Calculated properties

We ran rev-vdW-DF2 on the band of the antisymmetric Si-O stretch of O bonded to two Si (one mode per cell) at the reacting site after the step O-H* + SiMe3(OEt) → O-SiMe2(OEt)* + CH4 on SiO₂ (amorphous, surface OH: 4.1 nm⁻²) (1.5 nm² cell) (remark: one small patch, and a learned potential made the glass; the product may have lower forms) and found that its average interatomic distance in the bonds that stretch is 1.633 Å.